Computed values

| Formula | Symmetry | System | Functional | Remark | Result |
|---|---|---|---|---|---|
| an isolated pair of neutral Be atoms | - | lowest electronic state found, the interaction energy over the bare nuclei's repulsion | scalar-relativistic r2SCAN | not checked against measurements | screening function (1.2 Å apart) 0.0316; screening function (1.3 Å apart) 0.0242; screening function (1.4 Å apart) 0.0183; screening function (1.5 Å apart) 0.0119; screening function (1.6 Å apart) 0.00696; screening function (1.8 Å apart) 0.00108 |
| AlHI* → AlI* + H* on Mo(110) | - | - | r2SCAN+rVV10//rev-vdW-DF2 | the same calculation in rev-vdW-DF2 missed its lab check; an adsorbate has partly split | activation barrier from the adsorbed reactant 0.00 eV |
| added molybdenum atom in amorphous SiOₓ at x = 1.5 | - | charge state +2, ground-state site in each structural model, averaged over models | r2SCAN | this method missed its lab check; the glass is a bond-switching model | distance from Mo to its nearest atom 2.23 Å |
| reaction Pt(MeCp)(CH3)3* + O* → Pt(MeCp)(CH2)(CH3)2* + OH* on Pt(111) | - | - | RPBE//rev-vdW-DF2 | this method puts whole depositions too far uphill | reaction energy (each species adsorbed separately) -0.60 eV |
| pristine AlN(10-10) | - | Si atom (bonded to 2 N and 2 C) of intact adsorbed SiMe2(NMe2)2, at a coverage of 1.08/nm² | r2SCAN on r2SCAN+rVV10 geometries | at best metastable, as a reacted form is lower | Bader charge of Si (ground state) 2.88 e; Bader charge of Si (with the core hole, counting its charge) 2.19 e; adsorbate's gain of Bader electrons with the core hole (which overstates the charge transfer) 0.15 |
| the reaction N(CH3)2* → CH3NCH2* + H* on Si-terminated ZrSi2(021) (axes c < a < b) | - | - | optB88-vdW//rev-vdW-DF2 | the same calculation in rev-vdW-DF2 missed its lab check | activation barrier from the adsorbed reactant 1.35 eV |
| the gas-phase ion-pair formation e⁻ + Cp → C5H4⁺ (SMILES [C]1C=CC=C1) + H⁻ + e⁻ | - | parent molecule: cyclopentadienyl radical | PBE0-D3(BJ)//ωB97X-D3(BJ) | not checked against measurements | thermochemical threshold energy at 0 K 12.61 eV |
| gas-phase formation of Ta(HCOO)Cl4 and HCl from TaCl5 and HCOOH by protonolysis | - | - | transition-state theory with Eckart tunneling on r2SCAN-D4//ωB97X-D3(BJ) | the same calculation in ωB97M-V missed its lab check on rates | log10 of the rate constant in cm³ molecule⁻¹ s⁻¹ (100 °C, high-pressure limit) -13.7; log10 of the rate constant in cm³ molecule⁻¹ s⁻¹ (200 °C, high-pressure limit) -13.6; log10 of the rate constant in cm³ molecule⁻¹ s⁻¹ (300 °C, high-pressure limit) -13.5; log10 of the rate constant in cm³ molecule⁻¹ s⁻¹ (400 °C, high-pressure limit) -13.4 |
| MoSi2 | I4/mmm, No. 139 | tantalum hopping between interstitial positions | r2SCAN | - | magnetic moment of Ta (in the lowest state) 0.0 μB; relaxation volume (in the lowest state) 30.3 Å³; shortest Ta-Si distance (in the lowest state) 2.50 Å; shortest Ta-Mo distance (in the lowest state) 3.22 Å |
| the first transition state in the aqueous cleavage of the Si-O bond of Si(CH3)3-OSiH3 (a cluster model of a low-k organosilicate) by HO2⁻ (keeping its O-O bond) | - | 3 further explicit waters, etchant at 1 mol/L, associative path; at this point: Si-O forms | B3LYP-D4/C-PCM | - | Si-O distance (bond to the leaving group) 1.764 Å; magnitude of the imaginary frequency 68 cm-1; Si-O distance (forming bond) 2.266 Å; angle between the forming bond and the bond to the leaving group 174 degrees |
| bare Re(0001) | - | etch step HBr(g) → Br (on 3 Re) + H (on 3 Re) (HBr breaking its H-Br bond), 1.05 nm² cell | RPBE//r2SCAN+rVV10 | not checked against measurements | reaction energy (from the separated reactants to the product) -1.94 eV |
| an isolated pair of neutral Ru and W atoms | - | lowest electronic state found, spin-unrestricted | scalar-relativistic r2SCAN | - | expectation value of S² (0.8 Å apart) 2.58; expectation value of S² (0.9 Å apart) 2.29; expectation value of S² (1 Å apart) 2.20; expectation value of S² (1.1 Å apart) 2.21; expectation value of S² (1.2 Å apart) 2.01; expectation value of S² (1.3 Å apart) 2.01 |
| gas-phase dissociative electron attachment e⁻ + Mo(NtBu)H → MoH + NtBu⁻ | - | - | CCSD(T)//ωB97X-D3(BJ) | not checked against measurements; some of this molecule's thresholds have a large triples correction | thermochemical threshold energy at 0 K 4.00 eV |
| tetragonal HfO2:Ga,Ta (P42/nmc, 12.5% Ga and 12.5% Ta relative to all cations) | - | relaxed lattice parameters and positions (zero stress), one Hf24Ga4Ta4O64 SQS, no configurational averaging | r2SCAN+rVV10 | the tetragonal cell is distorted, and is tetragonal only on average; the cell is held, and may deform if free | mean Born effective charge of Ga 3.47 e; mean Born effective charge of Hf 5.23 e; mean Born effective charge of Ta 6.22 e; mean Born effective charge of O -2.57 e |
| reaction Ta((CH3)3CN)(N(CH3)2)2* → Ta(N(CH3)2)2* + (CH3)3CN* on N-terminated ε-TaN(10-11) | - | - | optB88-vdW//rev-vdW-DF2 | the same calculation in rev-vdW-DF2 missed its lab check; the saddle has no imaginary mode on a rigid slab | activation barrier from the adsorbed reactant 1.09 eV |
| two-dimensional NbOBr2 monolayer with the NbOI2-type lattice | - | at -2% strain along the halogen-bridged axis with the other axis held, relaxed from a polar start | HSE06 on r2SCAN+rVV10 geometries | not checked against measurements | in-plane 2D polarization 130 pC/m; effective charge of a metal atom over its polar displacement 9.6 e |
| the gas-phase abstraction SiH3CH3 + OH → SiH3CH2 + H2O | - | - | ωB97X-D3(BJ) | - | O-H distance (new bond in the second product) 0.96 Å; O-H Mayer bond order (new bond in the second product) 1.00; Hirshfeld charge on the O in the second product -0.33 e |
| H-passivated Ge(001)-(2×1) | - | reaction PH3(g) + H* → PH2* + H2(g) (exchange with a surface group; the two bonds swap partners) at a surface Ge atom, 2.56 nm² surface cell | transition-state theory on RPBE//r2SCAN+rVV10 | not checked against measurements | log10 of the rate of crossing the barrier in s⁻¹ (from the gas at 1 Torr, per free site, 300 °C) -15.7; log10 of the rate of crossing the barrier in s⁻¹ (from the gas at 1 Torr, per free site, 400 °C) -12.9; log10 of the rate of crossing the barrier in s⁻¹ (from the gas at 1 Torr, per free site, 500 °C) -10.8 |
| Al/Rh-terminated RhAl(110) with one Al atom 4.3 Å below the surface replaced by Si | - | - | rev-vdW-DF2 | this method missed its lab check on pure metals | substitution energy (Si taken from solid Si, Al returned to solid Al) 0.75 eV |
| gas-phase dissociative electron attachment e⁻ + TiCp2Cl → TiCp2 + Cl⁻ | - | - | ωB97M-V//ωB97X-D3(BJ) | not checked against measurements | thermochemical threshold energy at 0 K 0.64 eV |
| gas-phase reaction MoOCl4 + SiH3OH → Mo(OSiH3)(OH)Cl4 | - | second reactant: a molecular model of a lone silanol, in its smallest model; surface modeled: silica | r2SCAN-D4//ωB97X-D3(BJ) (ωB97X-V for some structures) | not checked against measurements | activation enthalpy at 298 K (from separated reactants, singlet path) 71.0 kJ/mol |
| isolated neutral F–Ge atom pair | - | lowest electronic state found, relative to the separated-atom limit | scalar-relativistic LDA | not checked against measurements | interaction energy (0.15 Å apart) 9661.5 eV; interaction energy (0.2 Å apart) 5520.1 eV; interaction energy (0.25 Å apart) 3515.8 eV; interaction energy (0.3 Å apart) 2340.5 eV; interaction energy (0.35 Å apart) 1577.7 eV; interaction energy (0.4 Å apart) 1093.0 eV |
| W | Im-3m, No. 229 | isolated [111] nanowire with a diameter of 1.19 nm, made, 19 atoms in one repeat length | PBEsol on rescaled r2SCAN geometries | - | density of states at the Fermi level 0.781 states/(eV atom) |
| amorphous TiO2 with 4.1 OH per 100 Å² of surface | - | reaction [C6H6N]* + Ru(tmm)(CO)3 → [C6H6N]Ru(tmm)(CO)2* + CO (Ru(tmm)(CO)3 = tricarbonyl(trimethylenemethane)ruthenium) at a full inhibitor layer of aniline (bound by aniline + OH* → C6H6N* + H2O; 2.7 per nm²), 1.46 nm² supercell | r2SCAN+rVV10 | not checked against measurements; an unconfirmed saddle; one patch of a glass that a learned potential made | transition-state energy (relative to the separated reactants) 1.10 eV; activation barrier (from the adsorbed state) 2.02 eV |
| amorphous HfO2 with 6.7 OH per 100 Å² of surface | - | reaction O-H* + HfCp2Me2 → O-Hf(C5H5)2Me* + CH4 (HfCp2Me2 = bis(cyclopentadienyl)dimethylhafnium) at a full inhibitor layer of acetylacetone (enol) (bound by Hacac + OH* → C5H7O2* + H2O; 3.3 per nm²), less one molecule per cell,, 1.19 nm² slab cell, gas phase at 10 Pa | transition-state theory on r2SCAN+rVV10 | not checked against measurements; a higher saddle may lie on the way; a spectator ligand has slipped on or left its metal; an unconfirmed saddle; one patch of a glass that a learned potential made; with estimated vibrations | log10 of the prefactor of the reaction from the adsorbed state in s⁻¹ (250 °C) 11.3; log10 of the rate constant of the reaction from the adsorbed state in s⁻¹ (250 °C) -11.8 |
| porous OSG low-k dielectric (SiCOH) with Si:CH3 = 3:2 (represented by Si27C18O45H54) | - | one Kr atom, at the bottleneck in one periodic cell, closest contact 2.78 Å between Kr of the gas and H of the glass, opening centred 2.69 Å from the nearest atom of the undisturbed structure | r2SCAN+rVV10 | not checked against measurements; the glass is a bond-switching model | barrier to permeation (highest point of the easiest path through the glass, relative to the free gas) -0.14 eV; barrier to diffusion (highest point of the easiest path through the glass, relative to the lowest site) 0.11 eV; zero-point correction to the barrier to permeation 0.01 eV |
| 0.25 ML O(fcc)/Ir(111)-(2×2) | - | surface Ir atom (bonded to H and 9 Ir, and to P of the adsorbate; 1.1 Å below the adsorbate-free surface's top heavy atom) beside reacted PH3 (split into HP (on Ir and O), OH (with O from the slab, with no bond to the surface) and H (on Ir)), at a coverage of 0.98/nm² | RPBE ΔSCF on r2SCAN+rVV10 geometries | its lab check passed, but had no case like this; other products may be lower | core-level Ir 4f7/2 binding energy (from the Fermi level, calibrated to one measured line) 60.80 eV; core-level Ir 4f7/2 binding-energy shift (relative to the substrate's own line) -0.01 eV |
| α-cristobalite SiO2(101) with 4.9 single silanols per nm² | - | band of the O-H stretch of OH bonded to Si (one mode per cell) at the reacting site after the step O-H* + Mo(NtBu)2(NMe2)2 → O-Mo(NtBu)2(NMe2)* + HNMe2, 1.6 nm² cell | PBEsol | such values missed their lab check in r2SCAN+rVV10; the product may have lower forms | harmonic wavenumber 3622 cm-1 |
| gaseous Cu(C9H13N2)2 (C9H13N2 has SMILES C(=C1CCC[N-]1)C1=NCCC1) | - | from the crystal with space group C2/c, 4 formula units per primitive cell | r2SCAN on an unrelaxed geometry taken from a crystal | - | energy of the S = 3/2 state relative to the S = 1/2 state 257 kJ/mol |
| ZrCuGa | P63/mmc, No. 194 | r2SCAN-relaxed structure | HSE06 + Boltzmann transport with a constant mean free path | not checked against measurements; the lattice has imaginary phonons at 295 K in one or more functionals | transverse orbital magnetoresistance Δρ/ρ (averaged over three axes, with field times mean free path at 100 T nm) 1.4 %; transverse orbital magnetoresistance Δρ/ρ (averaged over three axes, with field times mean free path at 1000 T nm) 39 %; longitudinal orbital magnetoresistance Δρ/ρ (averaged over three axes, with field times mean free path at 100 T nm) 0.73 %; longitudinal orbital magnetoresistance Δρ/ρ (averaged over three axes, with field times mean free path at 1000 T nm) 17 % |
| H-terminated Si(111) (one H per top Si atom) with 1.7 HF per nm² adsorbed | - | removal of one surface atom as SiF2(g), 1.15 nm² surface cell | r2SCAN+rVV10 | not checked against measurements; a rebuilt layer, which a real surface needn't reach; an upper bound | removal energy (at the easiest site found, with any ligands taken from the surface) 1.85 eV |
| Cu | Fm-3m, No. 225 | tensile loading in the [110] direction, uniaxial stress state | r2SCAN | not checked against measurements | engineering tensile strain at the peak stress 7.5 % |